Within rev-vdW-DF2, an ordered monolayer of the carboxylic acid C9H18O2 (R-COOH → RCOO* + H*, R = octyl, H* on a surface anion) on bare monoclinic WO3(001) (1.84 molecules per nm², 1 per cell) (remark: not checked against measurements; protons moved, so the layer isn't quite the equation's product) is found to have a per-molecule reaction energy ΔE_r (from the uncoated surface and gaseous reactant, ΔE_r < 0 favorable) of -1.79 eV and a grafting energy per unit area from the vapour onto the ungrafted surface (negative = favourable) of -3.3 eV/nm². Within optB88-vdW on rev-vdW-DF2 geometries, an ordered monolayer of the sulfonic acid C6H6O3S (R-SO3H → RSO3* + H*, R = phenyl, H* on a surface anion) on pristine (111) face of Cu₂O (3.23 molecules per square nanometre, with 1 in the computational cell) (remark: not checked against measurements; a non-stoichiometric surface may be more stable; includes a rearrangement of the surface) is found to have a per-molecule reaction energy ΔE_r (from the uncoated surface and gaseous reactant, ΔE_r < 0 favorable) of -2.57 eV.